DFT results

| crystal | system | theory | ²⁷Al C_Q [MHz] | spin density integrated over the atom's Voronoi cell [electrons] |
|---|---|---|---|---|
| AlN (aluminum nitride) | Co-on-Al substitution (CoAl), charge -1, spin 3/2, about C3v symmetry, nucleus: Al with 4 N at 1.86 to 1.90 Å, 3.07 Å from the atom with the most spin, mean of 3 alike | r²SCAN on HSE06 geometries | -2.70 | 0.004 |
| α-Al₂O₃ | La-Zr pair (LaAl–ZrAl), charge 0, spin 1/2, about C3 symmetry, nucleus: Al with 6 O at 1.83 to 2.00 Å, 2.89 Å from the atom with the most spin, mean of 3 alike | PBEsol on HSE06 geometries | 3.84 | 0.003 |